[DFT-PBEsol] Ta2Zr2MoP5 [P-6m2, No. 187]: formation energy from the elements = -1.03 eV per atom
[PBEsol+SOC] MgInNO [Pmc2_1, No. 26]: computed bandgap energy = 0.47 eV